DFT results

cubic Ba3Fe2O5Br2 (I213) by r2SCAN+U+rVV10 => shear elastic modulus 23 GPa, Young's modulus E 62 GPa
hexagonal aluminum oxide AlO (P63/mmc) by r²SCAN => shear elastic modulus 47 GPa, Young's modulus E 115 GPa
hexagonal niobium indium tin boride Nb4In2SnB2 (P-6m2) by r2SCAN+rVV10 => shear elastic modulus 60 GPa, Young's modulus E 158 GPa
trigonal zirconium tantalum carbide ZrTa2C3 (P-3m1) by r²SCAN => shear elastic modulus 215 GPa, Young's modulus E 521 GPa